DFT results

According to PBEsol+SOC, EuIrSn2 (Cmcm) has a computed E_gap of 0.00 eV.

According to PBEsol, a neutral zirconium interstitial in CoZrScGe2 (C2/m, #12) (vs. pure elements, 30 atoms/cell) has an E_form of 3.82 eV.

According to r2SCAN+rVV10, neutral interstitial lithium in Zr3HfSe8 (R-3m, #166) (vs. pure elements, 24 atoms/cell) (remark: doubtful: it includes the strain energy of another functional's geometry) has an E_form of -1.87 eV.

According to PBEsol, the Hf3P (010) surface (Cmcm, #63) (thickness t = 15.4 Å) has a N(E) within ~0.2 eV of E_F of 0.915 states/eV per atom.

According to PET-OMat-S (machine-learned potential), ScMn2Al5 (I4/mmm) has a bulk modulus of 103 GPa.

According to SCAN+rVV10, Nb2Mo3WCr2N4 (I4mm) (remark: doubtful: it includes the strain energy of another functional's geometry) has a mixing energy relative to NbMo2CrN2 and NbW2CrN2 in the P4mm structure of -3.919 meV atom⁻¹.

According to r2SCAN+SOC, zirconium incorporated on the calcium sublattice in Ga4Au2YCa (Amm2, #38) (site fraction 1/4) has a N(E) within ~0.4 eV of E_F of 0.294 states/eV per atom.

At the SCAN+rVV10 level, the Rb4CsBr5 (110) surface (I4/mmm, #139) (thickness t = 13.9 Å) shows a VBM depth below vacuum of 5.99 eV.